clean Cu(100) compared with amorphous SiO<sub>2</sub> with an OH density of 4.1 nm⁻², initial uptake of RuO4 with no inhibitor, 10 Pa precursor partial pressure by transition-state theory on r²SCAN+rVV10 (no better than guessing on published processes) (remark: this method missed its lab check on sticking probabilities; first steps on ideal surfaces, not a film's selectivity; one patch of a glass that a learned potential made; the limits are for a further step that takes 1 s or no time; the slab has a lower form; this approach missed its lab check on selectivity; uptake on Cu(100) may be too high) -> lower estimate of log10 of the relative uptake rate, Cu(100) vs. SiO<sub>2</sub>, at T = 150 °C 11.3, lower estimate of log10 of the relative uptake rate, Cu(100) vs. SiO<sub>2</sub>, at T = 250 °C 10.0, lower estimate of log10 of the relative uptake rate, Cu(100) vs. SiO<sub>2</sub>, at T = 350 °C 9.1, log10(uptake rate on Cu(100) / uptake rate on SiO<sub>2</sub>) at 150 °C, upper limit 23.4, log10(uptake rate on Cu(100) / uptake rate on SiO<sub>2</sub>) at 250 °C, upper limit 22.0, log10(uptake rate on Cu(100) / uptake rate on SiO<sub>2</sub>) at 350 °C, upper limit 21.1